First-principles data

1. In2RuNiLa [No. 129]: LAK (remark: doubtful: it includes the strain energy of another functional's geometry) formation energy -0.26 eV per atom
2. Sc3AsS3 [No. 8]: GGA-PBEsol formation energy -1.35 eV per atom
3. Cu2Mg2Ba3As4 [No. 164]: SCAN (remark: doubtful: it includes the strain energy of another functional's geometry) formation energy -0.98 eV per atom
4. Al2Au2Ni2ZrHf [No. 156]: HSE (remark: doubtful: it includes the strain energy of another functional's geometry) formation energy -0.64 eV per atom